First-principles data

r2SCAN+rVV10 gives C₇H₉NO [P2₁/c] a main component V_zz of the EFG tensor at O of 14.4 ×10²¹ V/m², an EFG asymmetry (O) of 0.65, an O NQCC (absolute value) of 8.91 MHz, a highest NQR transition frequency for O of 2.50 MHz, a main component V_zz of the EFG tensor at N of -7.35 ×10²¹ V/m² and an EFG asymmetry (N) of 0.35.

r2SCAN+rVV10 predicts that NaHfTe2 [P-3m1] has a Fermi-level density of states g(E_F) in the presence of SOC of 0.50 per eV per atom.